Formula	System	Theory	Remark	Closest-approach distance at 300 eV [angstrom]	Closest-approach distance at 1000 eV [angstrom]	Closest-approach distance at 3000 eV [angstrom]
an isolated pair of neutral F and Bi atoms	lowest electronic state found, head-on collision, by centre-of-mass energy	scalar-relativistic CCSD(T)	not checked against measurements	0.751	0.527	0.3575